Mn₂HgCdTe₄ (P3m1), lattice parameters set to CdHgZn₂Te₄ values; HSE; largest single-site spin moment (m_max): 4.653 μB
MoCs₂OF₅ (I4mm), biaxial ε∥ = -3.6%, (001) plane; r2SCAN+SOC; largest single-site spin moment (m_max): 0.886 μB; largest orbital moment magnitude on any atom: 0.046 μB
Ge₂MnSe₄ (R-3m), under 2 GPa pressure; HSE12s; largest single-site spin moment (m_max): 4.380 μB
Mn₂ZrO₆ (P-31m), under 7.5 GPa pressure; r²SCAN (remark: not the ground state); largest single-site spin moment (m_max): 2.582 μB
cobaltous oxide (CoO) (Cmc2₁); HSEsol (remark: doubtful: it relaxed to a cell whose proportions differ from the given one's by over 8%); largest single-site spin moment (m_max): 2.527 μB; vs lab value: CoO (rock salt, Fm-3m): ordered moment 3.8 μB (for Co)
AgMn2InTe4 (I-42m), -1.5% biaxial strain in the (001) plane; MS0; largest single-site spin moment (m_max): 4.329 μB; strain energy: 2.156 meV/atom; half-trace of the in-plane stress tensor (compression negative): -0.545 GPa
AgMnInTe3 (P1); LDA+U; largest single-site spin moment (m_max): 4.448 μB
BiFePbSrO₆ (F-43m), lattice parameters set to SrPbFeNbO₆ values; PBEsol+U; largest single-site spin moment (m_max): 4.369 μB
SrNiP (P-6m2), on the lattice of SrPtP; DFT-LDA (remark: doubtful); largest single-site spin moment (m_max): 0.000 μB
CoFI (P2₁/m); HSE; largest single-site spin moment (m_max): 2.699 μB
VLaNaO₄ (P4/nmm); HSE (remark: not the ground state); largest single-site spin moment (m_max): 0.769 μB
NiRbPF₆ (P3); PBEsol0; largest single-site spin moment (m_max): 1.706 μB
O3-type sodium ferrite; LDA+U (remark: not the ground state); largest single-site spin moment (m_max): 4.169 μB; vs lab value: NaFeO2 (β, Pna21): ordered moment 4.2 μB (for Fe, 290 K)
V₂K₂Br₅Cl (Amm2); HISS (remark: not the ground state); largest single-site spin moment (m_max): 2.662 μB
FeLaF₆ (Fm-3m), biaxial ε∥ = +1.6%, (110) plane; HSE; largest single-site spin moment (m_max): 4.295 μB; strain energy: 3.636 meV/atom; half-trace of the in-plane stress tensor (compression negative): 1.839 GPa
BiFe₂SbO₈ (Immm), uniaxially strained by +0.8% along [100]; BLYP; largest single-site spin moment (m_max): 3.820 μB